Simulation summary

Ba₂PbWO₆ (I4/m) was studied in r²SCAN (remark: doubtful: it includes the strain energy of another functional's geometry), where its E_form equals -2.53 eV per atom.
Within PBE, GeO₂ (C2) is found to have an E_form of -1.59 eV per atom. Measurements on GeO2 (phase not stated) find a formation enthalpy of -560.8 kJ/mol, or -1.937 eV/atom.